[HSE06] monoclinic HfO2, lutetium incorporated on the hafnium sublattice neighboring tungsten incorporated on the hafnium sublattice (LuHf–WHf), charge 0, spin 1/2, about C1 symmetry, nucleus: Hf with 7 O at 2.04 to 2.23 Å, 3.41 Å from the atom with the most spin: net spin on the atom (in its Voronoi cell) = 0.006 electrons, net s spin on the atom (in its PAW sphere) = 0.001 electrons, net p spin on the atom (in its PAW sphere) = 0.001 electrons, net d spin on the atom (in its PAW sphere) = 0.004 electrons
[DD-PBE0 on HSE06 geometries] 4H-SiC (space group P63mc), boron incorporated on the carbon sublattice neighboring germanium incorporated on the silicon sublattice (BC–GeSi), 4H polytype, charge 0, spin 1/2, on the hexagonal site of Si and the quasi-cubic site of C, about C1 symmetry, nucleus: Si with 4 C at 1.88 to 1.89 Å, 4.81 Å from the atom with the most spin: net spin on the atom (in its Voronoi cell) = 0.011 electrons
[PBEsol on HSE06 geometries] HfZrO4 (space group Pc), Ta on Hf's site next to a vacancy of O, polar orthorhombic phase, Hf and Zr in alternate (001) planes, charge 0, spin 1/2, on the O site with 2 Hf and 2 Zr at a mean 2.19 Å, about C1 symmetry, nucleus: Hf with 7 O at 2.04 to 2.25 Å, 3.51 Å from the atom with the most spin: net spin on the atom (in its Voronoi cell) = 0.004 electrons